DFT results

Within r²SCAN+rVV10, HfTiZrS6 (space group #8) is found to have a formation energy of -1.77 eV per atom. Sc2SnSe4 (space group #166) was studied in rVV10, where its elastic constant C33 equals 54.29 GPa, its elastic constant C44 equals 12.14 GPa, its Poisson's ratio (Hill average) equals 0.290 and its hole mass (harmonic mean over directions) equals 0.612 m_e. Na2HgGeTeSSe2 (space group P1) was studied in GGA-PBEsol, where its density equals 4.973 g/cm³, its mean distance to the nearest neighbour equals 2.484 Å, its lattice constant a equals 5.530 Å, its lattice constant b equals 5.936 Å, its lattice constant c equals 6.908 Å and its mean distance from the Na site to its 4 nearest neighbours equals 2.965 Å. Within HSE, AgLiBa2P2 (space group #12) is found to have a mean distance from Ag to its 3 nearest neighbours of 2.622 Å and a mean distance from Li to its 3 nearest neighbours of 2.574 Å. AlBN2 (space group #6) (+0.75% biaxial strain parallel to (100)) was studied in HLE16, where its computed smallest direct gap equals 3.865 eV. Within GGA-PBEsol, Ga3PAsSb (space group #44) (remark: without LO-TO splitting) is found to have a highest zone-center phonon frequency of 332 cm⁻¹. InPdTi6 (space group #200) was studied in GGA-PBEsol, where its resistivity at 300 K equals 65.4 μΩ cm. Within GGA-PBEsol, Na2SrPbCl6 (space group R3) (remark: doubtful) is found to have a hole mass (harmonic mean over directions) of 8.005 m_e.